Ge2STe3 in P-3m1, #164 by rev-vdW-DF2 -> DOS near EF (about ±0.4 eV) 0.542 states/eV per atom